Computed values

AlNi2Gd2 (Immm) by r2SCAN+rVV10 -> bulk modulus 94 GPa
BaSrCo2O6 (P-6m2) by r2SCAN -> bulk modulus 103 GPa